Task: estimate the PBEsol result for Hf2N2S (space group Immm, no. 71).
Answer: ΔE relative to P63/mmc 71.64 meV per atom

In the lab, Si0.5Ge0.5 (alloy, amorphous) shows an optical gap of 1.43 eV (film, hydrogenated a-Si,Ge:H, about 50 at.% Ge, magnetron sputtered, Tauc plot).
Q: What does HSE06 give for SiGe (space group P-3m1)?
A: The calculated band-gap energy is 0.77 eV.

Task: estimate the AM05 result for Ca2SbBr (space group P4/mmm).
Answer: cell volume per atom 30.2 Å3/atom

Task: estimate the r2SCAN+D3(BJ) result for Ga3Al2As2Sb3 (space group R3m).
Answer: hole conductivity effective mass (directional harmonic mean) 0.147 m_e